With r2SCAN, we obtain for ZnF2 (space group Pbcn) a ⟨V_Bader⟩(Zn) of 8.6 Å3 and a ⟨V_Bader⟩(F) of 12.7 Å3.
With r²SCAN+U, we obtain for Pb2BiFeO6 (space group C2/m) a ⟨V_Bader⟩(Pb) of 19.7 Å3, a ⟨V_Bader⟩(Bi) of 12.3 Å3, a ⟨V_Bader⟩(Fe) of 7.5 Å3 and a ⟨V_Bader⟩(O) of 12.7 Å3.
With r2SCAN, we obtain for La2Pd5Ge2 (space group P4/mmm) a ⟨V_Bader⟩(La) of 20.0 Å3, a ⟨V_Bader⟩(Pd) of 19.4 Å3 and a ⟨V_Bader⟩(Ge) of 17.6 Å3.
With r2SCAN, we obtain for Ca3NF3 (space group Pm-3m, No. 221) a ⟨V_Bader⟩(Ca) of 12.2 Å3, a ⟨V_Bader⟩(N) of 20.0 Å3 and a ⟨V_Bader⟩(F) of 17.3 Å3.
Calculations on SnGa2ZnBa (space group Imm2, No. 44) with r2SCAN yield a ⟨V_Bader⟩(Ba) of 26.9 Å3, a ⟨V_Bader⟩(Zn) of 19.5 Å3, a ⟨V_Bader⟩(Ga) of 22.9 Å3 and a ⟨V_Bader⟩(Sn) of 28.1 Å3.
Calculations on Sn2PbGeBr8 (space group P2/m, No. 10) with r²SCAN+rVV10 yield a ⟨V_Bader⟩(Pb) of 25.5 Å3, a ⟨V_Bader⟩(Sn) of 23.4 Å3, a ⟨V_Bader⟩(Ge) of 17.8 Å3 and a ⟨V_Bader⟩(Br) of 38.4 Å3.
With r²SCAN+rVV10, we obtain for Au2TeS (space group Cm, No. 8) a ⟨V_Bader⟩(Au) of 24.0 Å3, a ⟨V_Bader⟩(Te) of 27.0 Å3 and a ⟨V_Bader⟩(S) of 21.5 Å3.
With r2SCAN, we obtain for Pd3BaSb2 (space group C2/m, No. 12) a ⟨V_Bader⟩(Ba) of 28.0 Å3, a ⟨V_Bader⟩(Pd) of 20.1 Å3 and a ⟨V_Bader⟩(Sb) of 26.6 Å3.
Calculations on PdRuYSi2 (space group I-4m2, No. 119) with r2SCAN yield a ⟨V_Bader⟩(Y) of 14.8 Å3, a ⟨V_Bader⟩(Ru) of 19.3 Å3, a ⟨V_Bader⟩(Pd) of 18.6 Å3 and a ⟨V_Bader⟩(Si) of 15.0 Å3.
Calculations on In6Sr5 (space group P-6m2, No. 187) with r2SCAN yield a ⟨V_Bader⟩(Sr) of 24.0 Å3 and a ⟨V_Bader⟩(In) of 40.9 Å3.
Calculations on SnIn2Te2 (space group C2/m, No. 12) with r²SCAN+rVV10 yield a ⟨V_Bader⟩(In) of 28.7 Å3, a ⟨V_Bader⟩(Sn) of 27.7 Å3 and a ⟨V_Bader⟩(Te) of 39.4 Å3.
With r²SCAN+rVV10, we obtain for AuYBaTe3 (space group P21/m, No. 11) a ⟨V_Bader⟩(Ba) of 28.1 Å3, a ⟨V_Bader⟩(Y) of 16.2 Å3, a ⟨V_Bader⟩(Au) of 24.4 Å3 and a ⟨V_Bader⟩(Te) of 42.6 Å3.
With r2SCAN, we obtain for CaAs3 (space group P-1, No. 2) a ⟨V_Bader⟩(Ca) of 14.6 Å3 and a ⟨V_Bader⟩(As) of 26.4 Å3.
With r²SCAN+U, we obtain for NpScAcO6 (space group P-31c, No. 163) a ⟨V_Bader⟩(Sc) of 8.5 Å3, a ⟨V_Bader⟩(Ac) of 23.1 Å3, a ⟨V_Bader⟩(Np) of 14.1 Å3 and a ⟨V_Bader⟩(O) of 16.0 Å3.
Calculations on MgAgZn2 (space group I-4m2) with r2SCAN yield a ⟨V_Bader⟩(Mg) of 5.8 Å3, a ⟨V_Bader⟩(Ag) of 22.7 Å3 and a ⟨V_Bader⟩(Zn) of 17.8 Å3.
With r²SCAN+U, we obtain for V4FeO12 (space group P1, No. 1) a ⟨V_Bader⟩(Fe) of 7.6 Å3, a ⟨V_Bader⟩(V) of 7.4 Å3 and a ⟨V_Bader⟩(O) of 16.1 Å3.
Calculations on V8NbHf3 (space group R3m, No. 160) with r2SCAN yield a ⟨V_Bader⟩(Hf) of 16.4 Å3, a ⟨V_Bader⟩(Nb) of 18.7 Å3 and a ⟨V_Bader⟩(V) of 15.8 Å3.
Calculations on InRu2Y5 (space group I4/mcm, No. 140) with r2SCAN yield a ⟨V_Bader⟩(Y) of 19.0 Å3, a ⟨V_Bader⟩(Ru) of 32.2 Å3 and a ⟨V_Bader⟩(In) of 44.7 Å3.
With r2SCAN, we obtain for In6PdCa2 (space group P-3m1, No. 164) a ⟨V_Bader⟩(Ca) of 15.7 Å3, a ⟨V_Bader⟩(Pd) of 24.1 Å3 and a ⟨V_Bader⟩(In) of 28.0 Å3.
With r²SCAN+rVV10, we obtain for C2H8N4O6Zn (space group P-1, No. 2) a ⟨V_Bader⟩(Zn) of 8.9 Å3, a ⟨V_Bader⟩(C) of 5.8 Å3, a ⟨V_Bader⟩(O) of 17.6 Å3, a ⟨V_Bader⟩(N) of 12.4 Å3 and a ⟨V_Bader⟩(H) of 1.8 Å3.
With r2SCAN, we obtain for Cu3Ca2P4 (space group Ibam, No. 72) a ⟨V_Bader⟩(Ca) of 12.8 Å3, a ⟨V_Bader⟩(Cu) of 13.2 Å3 and a ⟨V_Bader⟩(P) of 21.3 Å3.
With r2SCAN, we obtain for CaZnSnO4 (space group Imma) a ⟨V_Bader⟩(Ca) of 13.5 Å3, a ⟨V_Bader⟩(Zn) of 9.7 Å3, a ⟨V_Bader⟩(Sn) of 10.2 Å3 and a ⟨V_Bader⟩(O) of 14.8 Å3.
Calculations on BiGaHf4 (space group I422, No. 97) with r2SCAN yield a ⟨V_Bader⟩(Hf) of 19.7 Å3, a ⟨V_Bader⟩(Ga) of 21.8 Å3 and a ⟨V_Bader⟩(Bi) of 27.3 Å3.
With r²SCAN+rVV10, we obtain for CaAs2F12 (space group P-4m2, No. 115) a ⟨V_Bader⟩(Ca) of 11.8 Å3, a ⟨V_Bader⟩(As) of 5.1 Å3 and a ⟨V_Bader⟩(F) of 14.5 Å3.
Calculations on RbBiZnS3 (space group P21/m) with r²SCAN+rVV10 yield a ⟨V_Bader⟩(Rb) of 27.4 Å3, a ⟨V_Bader⟩(Bi) of 22.4 Å3, a ⟨V_Bader⟩(Zn) of 13.1 Å3 and a ⟨V_Bader⟩(S) of 31.8 Å3.
Calculations on Ir12Mn3Cr (space group P4/mmm, No. 123) with r2SCAN yield a ⟨V_Bader⟩(Cr) of 8.7 Å3, a ⟨V_Bader⟩(Mn) of 9.0 Å3 and a ⟨V_Bader⟩(Ir) of 15.5 Å3.
With r2SCAN, we obtain for SnZn3Y4 (space group R-3m, No. 166) a ⟨V_Bader⟩(Y) of 17.8 Å3, a ⟨V_Bader⟩(Zn) of 26.9 Å3 and a ⟨V_Bader⟩(Sn) of 37.4 Å3.
Calculations on C11H14ClNO3S (space group P-1, No. 2) with r²SCAN+rVV10 yield a ⟨V_Bader⟩(C) of 9.4 Å3, a ⟨V_Bader⟩(H) of 6.3 Å3, a ⟨V_Bader⟩(O) of 17.9 Å3, a ⟨V_Bader⟩(N) of 13.0 Å3, a ⟨V_Bader⟩(S) of 5.5 Å3 and a ⟨V_Bader⟩(Cl) of 30.9 Å3.
With r2SCAN, we obtain for Hf7CaO15 (space group P-1, No. 2) a ⟨V_Bader⟩(Ca) of 11.2 Å3, a ⟨V_Bader⟩(Hf) of 10.0 Å3 and a ⟨V_Bader⟩(O) of 12.7 Å3.
Calculations on Co2K6O7 (space group P21/c, No. 14) with r²SCAN+U yield a ⟨V_Bader⟩(K) of 20.2 Å3, a ⟨V_Bader⟩(Co) of 9.1 Å3 and a ⟨V_Bader⟩(O) of 18.5 Å3.
Calculations on Ag (space group Im-3m) with r2SCAN yield a ⟨V_Bader⟩(Ag) of 17.4 Å3.
With r2SCAN, we obtain for ScAgSe2 (space group P212121, No. 19) a ⟨V_Bader⟩(Ag) of 20.6 Å3, a ⟨V_Bader⟩(Sc) of 10.9 Å3 and a ⟨V_Bader⟩(Se) of 28.9 Å3.